Computed values

Formula, System, Theory, Remark, Result
"initially bare rutile SnO2(110), after adsorbing 9.3 H per nm²", "reaction 1/2 H2(g) → H(surface), 1.29 nm² cell", HSE06//r2SCAN+rVV10, "not checked against measurements; a rebuilt layer, which a real surface needn't reach; sensitive to the slab's thickness", mean reaction energy (from zero up to this coverage) -0.65 eV; mean reaction energy (from 6.2 per nm² up to this coverage) -0.55 eV
H-covered 4H-SiC(0001) face (H:Si = 1:1 in the top layer) after 9.2 H per nm² are replaced by I, "reaction H(surface) + HI(g) → I(surface) + H2(g), 0.98 nm² cell", HSE06//r2SCAN+rVV10, "r2SCAN+rVV10 missed its lab check on metals; a rebuilt layer, which a real surface needn't reach; on the hexagonally stacked one of this polytype's two terraces", mean reaction energy (from zero up to this coverage) 0.51 eV; mean reaction energy (from 6.1 per nm² up to this coverage) 1.76 eV
"initially bare Ir(100), after adsorbing 6.8 N per nm²", "reaction 1/2 N2(g) → N(surface), 1.18 nm² cell", rev-vdW-DF2//r2SCAN+rVV10, r2SCAN+rVV10 missed its lab check, mean reaction energy (from zero up to this coverage) -0.19 eV; mean reaction energy (from 3.4 per nm² up to this coverage) -0.11 eV
"S-covered Au(100) at a coverage of 11.9 S atoms/nm², starting from the clean surface", "reaction H2S(g) → S(surface) + H2(g), 1.34 nm² cell", rev-vdW-DF2//r2SCAN+rVV10, "r2SCAN+rVV10 missed its lab check; a rebuilt layer, which a real surface needn't reach", mean reaction energy (from zero up to this coverage) -0.15 eV
"HF-exposed β-Si3N4(10-10) with 4.5 NH2/nm² and 4.5 NH/nm², after 6.0 HF/nm² had adsorbed", "reaction HF(g) → HF(surface, split or whole), 1.32 nm² cell", HSE06//r2SCAN+rVV10, not checked against measurements, mean reaction energy (from zero up to this coverage) -1.24 eV; mean reaction energy (from 4.5 per nm² up to this coverage) -0.94 eV
"F-covered Rh(111) at a coverage of 8.0 F atoms/nm², starting from the clean surface", "reaction 1/2 F2(g) → F(surface), 0.75 nm² cell", r2SCAN+rVV10, this method missed its lab check; r2SCAN+rVV10's magnetism here may be an artefact, mean reaction energy (from zero up to this coverage) -2.72 eV; mean reaction energy (from 5.4 per nm² up to this coverage) -2.54 eV
"F-covered Ag(111) at a coverage of 27.8 F atoms/nm², starting from the clean surface", "reaction 1/2 F2(g) → F(surface), 0.86 nm² cell", RPBE//r2SCAN+rVV10, "r2SCAN+rVV10 missed its lab check; a rebuilt layer, which a real surface needn't reach", mean reaction energy (from zero up to this coverage) -1.88 eV; mean reaction energy (from 20.9 per nm² up to this coverage) -1.85 eV
initially pristine α-Al2O3(1-102) after substitution of 2 Cl for each of 1.6 O atoms per nm², "reaction O(surface) + Cl2(g) → 2 Cl(surface) + 1/2 O2(g), 1.22 nm² cell", r2SCAN+rVV10, "not checked against measurements; a rebuilt layer, which a real surface needn't reach", mean reaction energy (from zero up to this coverage) -0.71 eV
"W(110) + 0.5 ML O (2×1, 3-fold hollow) + 10.6 F(ads) per nm²", "reaction 1/2 F2(g) → F(surface), 1.13 nm² cell", RPBE//r2SCAN+rVV10, "r2SCAN+rVV10 missed its lab check; a rebuilt layer, which a real surface needn't reach", mean reaction energy (from zero up to this coverage) -3.18 eV; mean reaction energy (from 7.1 per nm² up to this coverage) -3.14 eV
"Ge(111), with one H on each top Ge atom, after replacing 2.4 H per nm² by F", "reaction H(surface) + 1/2 F2(g) → F(surface) + 1/2 H2(g), 1.25 nm² cell", RPBE//r2SCAN+rVV10, r2SCAN+rVV10 missed its lab check on metals, mean reaction energy (from zero up to this coverage) -3.01 eV
initially pristine α-MoO3(010) after substitution of 2 Cl for each of 3.1 O atoms per nm², "reaction O(surface) + Cl2(g) → 2 Cl(surface) + 1/2 O2(g), 1.29 nm² cell", r2SCAN+rVV10, "not checked against measurements; a rebuilt layer, which a real surface needn't reach; the slab may be too thin", mean reaction energy (from zero up to this coverage) 0.54 eV
initially unpassivated AlN(10-10) with fluorine adsorbed to an areal density of 6.5 atoms/nm², "reaction HF(g) → F(surface) + 1/2 H2(g), 0.93 nm² cell", RPBE//r2SCAN+rVV10, "not checked against measurements; a rebuilt layer, which a real surface needn't reach", mean reaction energy (from zero up to this coverage) -1.63 eV
"rearranged form of fluorinated rutile TiO2(110), with terminal F and bridging F, after replacing 3.5 O per nm² by 2 F each", "reaction O(surface) + 2 HF(g) → 2 F(surface) + H2O(g), 1.15 nm² cell", r2SCAN+rVV10, "not checked against measurements; a rebuilt layer, which a real surface needn't reach; sensitive to the slab's thickness", mean reaction energy (from zero up to this coverage) -1.10 eV
"S-substituted monoclinic WO3(001) (2.8 O/nm² replaced, initially bare surface)", "reaction O(surface) + H2S(g) → S(surface) + H2O(g), 1.08 nm² cell", rev-vdW-DF2//r2SCAN+rVV10, not checked against measurements, mean reaction energy (from zero up to this coverage) 0.09 eV; mean reaction energy (from 1.8 per nm² up to this coverage) 0.09 eV
"Cl-covered Pd(111) at a coverage of 11.4 Cl atoms/nm², starting from the clean surface", "reaction 1/2 Cl2(g) → Cl(surface), 0.79 nm² cell", r2SCAN+rVV10, "this method missed its lab check; a rebuilt layer, which a real surface needn't reach; its electronic state is in doubt; r2SCAN+rVV10's magnetism here may be an artefact", mean reaction energy (from zero up to this coverage) -1.46 eV; mean reaction energy (from 7.6 per nm² up to this coverage) -0.96 eV
monolayer MoS2 with 2.9 × 10¹⁴ cm⁻² of adsorbed hydrogen, "reaction H(g) → H(surface), 1.40 nm² cell", r2SCAN+rVV10, "not checked against measurements; a rebuilt layer, which a real surface needn't reach", mean reaction energy (from zero up to this coverage) -1.25 eV
"GaN(10-10) with NH2 singly capping each uppermost Ga and H singly capping each uppermost N, 6.1 NH2 per nm² of which are substituted by F", "reaction NH2(surface) + HF(g) → F(surface) + NH3(g), 0.99 nm² cell", r2SCAN+rVV10, not checked against measurements, mean reaction energy (from zero up to this coverage) -0.73 eV; mean reaction energy (from 4.1 per nm² up to this coverage) -0.45 eV
"initially bare ZrN(100), after adsorbing 28.6 O per nm²", "reaction O(g) → O(surface), 0.84 nm² cell", rev-vdW-DF2//r2SCAN+rVV10, "not checked against measurements; a rebuilt layer, which a real surface needn't reach; the slab may be too thin", mean reaction energy (from zero up to this coverage) -6.25 eV
"β-Ga2O3(010), fluorinated and reconstructed, carrying terminal plus bridging F after substitution of 0.7 O per nm² by 2 F apiece", "reaction O(surface) + 2 HF(g) → 2 F(surface) + H2O(g), 1.37 nm² cell", r2SCAN+rVV10, "not checked against measurements; a rebuilt layer, which a real surface needn't reach", mean reaction energy (from zero up to this coverage) -0.64 eV
"SrO-terminated tetragonal SrTiO3(001), initially clean, with 7.4 HCl nm⁻² adsorbed", "reaction HCl(g) → HCl(surface, split or whole), 1.21 nm² cell", RPBE//r2SCAN+rVV10, "not checked against measurements; a rebuilt layer, which a real surface needn't reach", mean reaction energy (from zero up to this coverage) -1.61 eV; mean reaction energy (from 5.0 per nm² up to this coverage) -1.28 eV
"rearranged form of bare C54-TiSi2(001), after adsorbing 3.8 I per nm²", "reaction I(g) → I(surface), 1.57 nm² cell", r2SCAN+rVV10, "not checked against measurements; a rebuilt layer, which a real surface needn't reach; r2SCAN+rVV10's magnetism here may be an artefact", mean reaction energy (from zero up to this coverage) -3.09 eV
"hydroxylated MgO(111), with 13.1 bridging OH per nm², after adsorbing 4.4 HCl per nm²", "reaction HCl(g) → HCl(surface, split or whole), 0.92 nm² cell", HSE06//r2SCAN+rVV10, "not checked against measurements; a rebuilt layer, which a real surface needn't reach", mean reaction energy (from zero up to this coverage) -0.66 eV; mean reaction energy (from 2.2 per nm² up to this coverage) -0.59 eV
"bare hexagonal La2O3(0001) after exchange of 3.3 O/nm², each for 2 Br", "reaction O(surface) + Br2(g) → 2 Br(surface) + 1/2 O2(g), 1.20 nm² cell", r2SCAN+rVV10, "not checked against measurements; a rebuilt layer, which a real surface needn't reach", mean reaction energy (from zero up to this coverage) -1.62 eV
"N-covered Nb(110) at a coverage of 13.0 N atoms/nm², starting from the clean surface", "reaction N(g) → N(surface), 0.92 nm² cell", RPBE//r2SCAN+rVV10, "r2SCAN+rVV10 missed its lab check; a rebuilt layer, which a real surface needn't reach", mean reaction energy (from zero up to this coverage) -7.12 eV